First-principles data

VCr (P4/nmm) | DFT (PBE) | D_calc 6.90 g cm⁻³ | formation energy ΔEcp relative to the most competing phases 21 meV atom⁻¹ | cohesive energy per atom 4.81 eV/atom | density of states at the Fermi level 0.79 per eV per atom
CdGeI3 (P-31m) | r2SCAN+D4 | D_calc 4.92 g cm⁻³ | formation energy ΔEcp relative to the most competing phases 266 meV atom⁻¹
NaLuO2 (Fd-3m) | r2SCAN meta-GGA | D_calc 7.36 g cm⁻³ | formation energy ΔEcp relative to the most competing phases 5 meV atom⁻¹ | cohesive energy per atom 5.83 eV/atom
Cs2Ag2IBr3 (Amm2) | r2SCAN+rVV10 | D_calc 5.07 g cm⁻³ | formation energy ΔEcp relative to the most competing phases 14 meV atom⁻¹ | cohesive energy per atom 2.92 eV/atom
GaO(OH) (Cmc21) | r2SCAN meta-GGA | D_calc 4.82 g cm⁻³ | formation energy ΔEcp relative to the most competing phases 18 meV atom⁻¹ | cohesive energy per atom 4.42 eV/atom; vs measured: GaO(OH) (orthorhombic, Pnma): density = 5.2 g/cm³
Ti5N4 (I4/mmm) | r2SCAN meta-GGA | D_calc 5.24 g cm⁻³ | formation energy ΔEcp relative to the most competing phases 48 meV atom⁻¹ | cohesive energy per atom 6.50 eV/atom | density of states at the Fermi level 0.36 per eV per atom
CuAl3Te5 (P1) | r2SCAN meta-GGA | D_calc 4.80 g cm⁻³ | formation energy ΔEcp relative to the most competing phases 9 meV atom⁻¹ | cohesive energy per atom 3.38 eV/atom
La3Pt9H (R3m), no spin | r2SCAN meta-GGA | D_calc 15.25 g cm⁻³ | cohesive energy per atom 5.94 eV/atom | density of states at the Fermi level 0.632 per eV per atom
BaSi2 (P6/mmm) | DFT (PBE) | D_calc 4.24 g cm⁻³ | formation energy ΔEcp relative to the most competing phases 35 meV atom⁻¹ | cohesive energy per atom 4.01 eV/atom | density of states at the Fermi level 0.67 per eV per atom; vs measured: BaSi2 (orthorhombic BaSi2 type, Pnma): density = 3.54 g/cm³
Pd2Pt2Te (Cmcm) | r2SCAN meta-GGA | D_calc 12.79 g cm⁻³ | cohesive energy per atom 4.51 eV/atom | density of states at the Fermi level 1.053 per eV per atom
Cu8Sn2S9 (P1) | r2SCAN meta-GGA | D_calc 4.83 g cm⁻³ | cohesive energy per atom 3.76 eV/atom | density of states at the Fermi level 0.44 per eV per atom
compound GaSc[Rh(CN)6]2 | PBE-D3 | D_calc 1.84 g cm⁻³ | Di 3.88 Å
Na3VO4 (P21/c) | r2SCAN meta-GGA | D_calc 2.99 g cm⁻³ | formation energy ΔEcp relative to the most competing phases 13 meV atom⁻¹ | cohesive energy per atom 4.74 eV/atom; vs measured: Na3VO4 (cubic): density = 2.722 g/cm³
Y2ScAlO6 (P21/c) | r2SCAN meta-GGA | D_calc 5.12 g cm⁻³ | formation energy ΔEcp relative to the most competing phases 31 meV atom⁻¹ | cohesive energy per atom 7.02 eV/atom
Zn2GeS4 (I-42m) | r2SCAN meta-GGA | D_calc 3.70 g cm⁻³ | formation energy ΔEcp relative to the most competing phases 7 meV atom⁻¹ | cohesive energy per atom 3.39 eV/atom
orthorhombic LaScO3 | r2SCAN+rVV10 | D_calc 5.83 g cm⁻³ | formation energy ΔEcp relative to the most competing phases -72 meV atom⁻¹ | cohesive energy per atom 7.30 eV/atom; vs measured: density = 5.786 g/cm³ (perovskite, from unit-cell volume)